* W impurity at the bcc-Mo Σ11(332)[1$\bar{1}$0] STGB, substitutional at a Mo site 3.8 Å from the GB plane, one solute per 0.93 nm²: r²SCAN (remark: this method missed its lab check) solute segregation energy, referenced to a substitutional site in bulk Mo (negative values favour segregation) 0.01 eV